Computed values

Calculations on Cu3Au-type Pt3Ti (uniaxial strain ε = +1% along [111]) with PET-OMat-S (machine-learned potential) yield a total energy per atom referenced to zero strain of 1.547 meV atom⁻¹ and a uniaxial stress σ (positive in tension) of 3.203 GPa.

With LDA, we obtain for CdF4Rb2 [I4/mmm] (ε_biax = +0.8% in the (001) plane) a total energy per atom referenced to zero strain of 0.715 meV atom⁻¹ and a mean in-plane normal stress in the tension-positive convention of 0.781 GPa.

With Stillinger-Weber (force field), we obtain for wurtzite cadmium selenide [P63mc] ((0001)-plane biaxial strain: -1.5%, cell clamped out of plane) a total energy per atom referenced to zero strain of 5.241 meV atom⁻¹ and a mean in-plane normal stress in the tension-positive convention of -2.074 GPa.

Calculations on cubic potassium tantalate (uniaxial strain ε = +1.2% along [001]) with LAK yield a total energy per atom referenced to zero strain of 2.025 meV atom⁻¹ and a uniaxial stress σ (positive in tension) of 4.742 GPa.

With r²SCAN+D3(BJ), we obtain for InAl3Sb4 [P3m1] (+1% biaxial strain in the (11-20) plane) a total energy per atom referenced to zero strain of 2.114 meV atom⁻¹ and a mean in-plane normal stress in the tension-positive convention of 1.106 GPa.

With MACE-MPA-0 (machine-learned potential), we obtain for GaIO6Pb [P312] (ε_biax = +1% in the (0001) plane) a total energy per atom referenced to zero strain of 2.081 meV atom⁻¹ and a mean in-plane normal stress in the tension-positive convention of 2.265 GPa.

Calculations on InGa5B2Sb8 [R3m] (-3% uniaxial strain along [11-20]) with r²SCAN+D3(BJ)-ATM+SOC yield a total energy per atom referenced to zero strain of 6.972 meV atom⁻¹ and a uniaxial stress σ (positive in tension) of -2.842 GPa.

With r²SCAN, we obtain for BeCd3S4 [P-43m] (ε_biax = +1% in the (001) plane) a total energy per atom referenced to zero strain of 0.958 meV atom⁻¹ and a mean in-plane normal stress in the tension-positive convention of 0.686 GPa.

Calculations on GeSi5Sn2 [P-42m] (uniaxial strain ε = +3% along [110]) with PET-MAD-S 1.6 (machine-learned potential) yield a total energy per atom referenced to zero strain of 6.531 meV atom⁻¹ and a uniaxial stress σ (positive in tension) of 2.987 GPa.

With r²SCAN, we obtain for BBiS4Sr [C2/m] (ε_biax = +2.4% in the (100) plane) a total energy per atom referenced to zero strain of 5.595 meV atom⁻¹ and a mean in-plane normal stress in the tension-positive convention of 1.463 GPa.

With LDA, we obtain for HfZr2SiC4 [P3m1] (+1.5% biaxial strain in the (11-20) plane, other dimensions held) a total energy per atom referenced to zero strain of 7.728 meV atom⁻¹ and a mean in-plane normal stress in the tension-positive convention of 5.597 GPa.

Calculations on CaS4Sr3 [P4/mmm] (ε_biax = -1.5% in the (100) plane) with r²SCAN yield a total energy per atom referenced to zero strain of 4.269 meV atom⁻¹ and a mean in-plane normal stress in the tension-positive convention of -1.763 GPa.

Calculations on PbSnSSe [R3m] (+0.8% uniaxial strain along [1-100]) with r²SCAN+rVV10 yield a total energy per atom referenced to zero strain of -0.111 meV atom⁻¹ and a uniaxial stress σ (positive in tension) of 0.109 GPa.

Calculations on open-framework silicon (Si24) (uniaxial strain ε = -1.6% along [010]) with r²SCAN yield a total energy per atom referenced to zero strain of 3.355 meV atom⁻¹ and a uniaxial stress σ (positive in tension) of -3.092 GPa.

With PET-MAD-S 1.6 (machine-learned potential), we obtain for AlIrLiTa [F-43m] ((001)-plane biaxial strain: +4.5%, cell clamped out of plane) a total energy per atom referenced to zero strain of 66.23 meV atom⁻¹ and a mean in-plane normal stress in the tension-positive convention of 14.83 GPa.

With LDA, we obtain for zinc sulfide [R3m] (ε_biax = +4.5% in the (0001) plane) a total energy per atom referenced to zero strain of 37.56 meV atom⁻¹ and a mean in-plane normal stress in the tension-positive convention of 6.735 GPa.